Computed values

When CHCCC* → CHC* + C2* on Mo(110) is calculated with harmonic transition-state theory on r²SCAN+rVV10//rev-vdW-DF2 (remark: the same calculation in rev-vdW-DF2 missed its lab check on barriers), the log10 k<sub>f</sub>(200 °C) in s⁻¹ is 6.8, the log10 k<sub>f</sub>(300 °C) in s⁻¹ is 7.9, the log10 k<sub>f</sub>(400 °C) in s⁻¹ is 8.7 and the 300 °C reverse rate constant per site at unit coverages, log10(k/s⁻¹) is -1.0. We ran transition-state theory on rev-vdW-DF2//r²SCAN+rVV10 (no better than guessing on published processes) on the initial uptake of MoCl5 after the inhibitor bis(dimethylamino)dimethylsilane (100 Pa; a layer with a one-molecule gap in each cell wherever it stays) on bare W(110) surface versus an amorphous Si<sub>3</sub>N<sub>4</sub> surface with 4.3 NH<sub>2</sub> per nm² and 4.3 NH per nm² (p<sub>precursor</sub> = 10 Pa) (remark: this method missed its lab check on sticking probabilities; first steps on ideal surfaces, not a film's selectivity; one patch of a glass that a learned potential made; the limits are for a further step that takes 1 s or no time; the slab has a lower form; this approach missed its lab check on selectivity; uptake on Si3N4 may be too high; uptake on W(110) may be too high) and found that its lower limit of log_10[R<sub>uptake</sub>(W(110))/R<sub>uptake</sub>(Si<sub>3</sub>N<sub>4</sub>)] at 550 °C is 0.4 and its maximum log10 ratio of uptake rates, W(110) over Si<sub>3</sub>N<sub>4</sub>, at 550 °C (upper bound) is 1.4. When an isolated neutral Fe–Lu atom pair (lowest state identified, negative values mean the lutetium end is negative) is calculated with scalar-relativistic r²SCAN, the dipole at 0.7 Å internuclear separation is 3.74 D, the dipole at 0.8 Å internuclear separation is 2.64 D, the dipole at 0.9 Å internuclear separation is 2.03 D, the dipole at 1 Å internuclear separation is 2.08 D, the dipole at 1.1 Å internuclear separation is 2.17 D and the dipole at 1.2 Å internuclear separation is 2.12 D. When an O atom (in C2H5O; bonded to C, and to Si of the surface) of reacted Si(OEt)4 (split into C6H15O3Si (on Si) and C2H5O (on Si)) on bare Si(100), with buckled dimers (p(2×2)) (coverage 0.85 per nm²) is calculated with PBEsol ΔSCF on r²SCAN+rVV10 geometries (remark: its lab check passed, but had no case like this; other products may be lower), the O 1s core-electron binding energy (CEBE) from the adsorbate-free substrate's vacuum level on a scale anchored to one measured line is 536.73 eV. We ran r²SCAN+rVV10 on rev-vdW-DF2 geometries on an ordered monolayer of the thiol C2H6S (R-SH → RS* + H*, R = ethyl, H* on a surface anion) on pristine α-Al<sub>2</sub>O<sub>3</sub>(0001) (areal density 5.11 nm⁻², 1-molecule supercell) (remark: this kind of calculation missed its lab check; such changes were mostly too negative) and found that its Φ<sub>coated</sub> − Φ<sub>uncoated</sub> (step in E<sub>vac</sub> at zero band bending) is 0.64 eV. We ran scalar-relativistic ωB97M-V on an isolated neutral K–Nb atom pair (lowest-lying state found, measured from the free-atom dissociation limit) (remark: not checked against measurements) and found that its interaction energy at a separation of 1.2 Å is 57.61 eV, its interaction energy at a separation of 1.3 Å is 38.97 eV, its interaction energy at a separation of 1.4 Å is 26.44 eV, its interaction energy at a separation of 1.5 Å is 17.86 eV, its interaction energy at a separation of 1.6 Å is 11.95 eV and its interaction energy at a separation of 1.8 Å is 5.218 eV. When the reaction Hf(NMe2)4 → C8H23HfN4* + H* (by C-H scission; Hf(NMe2)4 = tetrakis(dimethylamido)hafnium) at a full inhibitor layer of CF3COOH (bound by CF3COOH → C2O2F3* + ½ H2; 6.3 per nm²), less one molecule per cell, on clean (0001) facet of Ru (1.57 nm² supercell, gas pressure 10 Pa) is calculated with transition-state theory on r²SCAN+rVV10 (remark: not checked against measurements; the adsorbed precursor is ionized, so this holds only at about one per cell; with estimated vibrations), the Arrhenius activation energy of the surface reaction starting from the adsorbed state at 250 °C is 0.66 eV, the log10 of the pre-exponential factor for the reaction from the adsorbed state in s⁻¹ at 250 °C is 8.6 and the decadic logarithm of the rate coefficient in s⁻¹ for reaction out of the adsorbed state at 250 °C is 2.3. We ran r2SCAN on the lithium–lithium complex (Li<sub>i</sub>–Li<sub>Ga</sub>) in wurtzite gallium nitride in P6<sub>3</sub>mc (charge -1, Cs symmetry, atom: the defect's Li with the longer distance to its nearest N, with 5 N, 1 Li and 4 Ga as neighbours) (remark: further local modes may be missing) and found that its on-site force constant along the stiffest axis (all other atoms fixed) is 8.99 eV/Å², its middle eigenvalue of the on-site force-constant matrix with all other atoms held fixed is 5.24 eV/Å² and its lowest eigenvalue of the single-atom Hessian (all other atoms frozen) is 3.66 eV/Å². When B in place of Ga at the 180° domain wall on (10-10) in wurtzite GaN (the zigzag inversion boundary IDB*, charge 0, one defect per 99 Å² of wall) is calculated with r²SCAN+rVV10, the shortest B bond length at the most stable site at the domain wall is 1.65 Å, the Bader charge of B at its most stable site at the domain wall is 2.20 e, the shortest bond distance around B in the more stable domain is 1.65 Å and the Bader charge of B in its preferred domain is 2.19 e. When the etch step (*O)3Si(OH) + H3PO4(g) → (*O)2Si(OH)(OPO(OH)2) + *OH (H3PO4 breaking the Si-O back bond) on OH-terminated SiO<sub>2</sub>(101) (α-cristobalite, single silanols, 4.9 OH nm⁻²) (simulation cell of 1.63 nm²) is calculated with r²SCAN+rVV10, the outward supercell dipole with surface-bound products minus that of the starting surface is 0.40 e Å. When an In atom (bonded to 5 O; 3.63 Å from the defect) at an O vacancy holding two H (charge +2; as one H on metal and a hydroxyl; the missing O was bonded to 2 Ga and 1 Zn; nearest metals Ga at 1.7 Å, Zn at 1.9 Å, Ga at 2.5 Å, Ga at 3.1 Å and In at 3.5 Å) in non-crystalline In–Ga–Zn oxide with [In]:[Ga]:[Zn] = 1:3:2 is calculated with r2SCAN (remark: such values missed their lab check, which had only other elements; a learned potential made the glass), the indium-115 quadrupolar coupling C_Q is 235 MHz and the asymmetry parameter of the nuclear quadrupole interaction is 0.79. We ran PBE0-D3(BJ)//ωB97X-D3(BJ) on gaseous V(NH2)2 (name: diamidovanadium) (remark: not checked against measurements) and found that its vertical ionization potential is 7.20 eV, its ionization energy (adiabatic) is 6.90 eV and its vertical first electron affinity is 0.15 eV. We ran DD-PBE0 on HSE06 geometries on a vacancy of O in cubic Y2O3 in Ia-3 (charge -1, spin 1/2, about C1 symmetry, nucleus: Y with 5 O at 2.28 to 2.30 Å, 4.0 Å from the atom with the most spin) (remark: hardly checked against measurements for such a metal; the orbital term is left out, and may be large; the isotropic part lacks core polarization) and found that its A<sub>iso</sub>(⁸⁹Y) is -50.8 MHz and its A<sub>dip</sub>(⁸⁹Y) (A∥ = A<sub>iso</sub> + 2A_dip) is -2.57 MHz. When the dissociation of gaseous ReO<sub>3</sub>(NH<sub>2</sub>) into ReO<sub>3</sub> and NH<sub>2</sub> is calculated with ωB97M-V//ωB97X-D3(BJ) (remark: not checked against measurements), the D_0 is 3.94 eV. We ran r²SCAN-D4//ωB97X-D3(BJ) on the gas-phase dissociative electron attachment e⁻ + HfF4(NHMe2) → HfF3(NHMe2)⁻ + F (remark: not checked against measurements) and found that its thermodynamic threshold (T = 0 K) is 6.61 eV. When the initial uptake of RuO4 after the inhibitor 1,2,4-triazole (100 Pa; a full layer wherever it stays) on bare Ru(0001) versus amorphous SiO2 with 4.1 OH per nm² (precursor at 10 Pa) is calculated with transition-state theory on optB88-vdW//r²SCAN+rVV10 (no better than guessing on published processes) (remark: r2SCAN+rVV10 missed its lab check on sticking probabilities; first steps on ideal surfaces, not a film's selectivity; one patch of a glass that a learned potential made; the limits are for a further step that takes 1 s or no time; the slab has a lower form; this approach missed its lab check on selectivity; uptake on Ru(0001) may be too high), the lower limit of log_10[R<sub>uptake</sub>(Ru(0001))/R<sub>uptake</sub>(SiO<sub>2</sub>)] at 150 °C is 10.1, the lower limit of log_10[R<sub>uptake</sub>(Ru(0001))/R<sub>uptake</sub>(SiO<sub>2</sub>)] at 250 °C is 9.0, the maximum log10 ratio of uptake rates, Ru(0001) over SiO<sub>2</sub>, at 150 °C (upper bound) is 22.2 and the maximum log10 ratio of uptake rates, Ru(0001) over SiO<sub>2</sub>, at 250 °C (upper bound) is 21.1.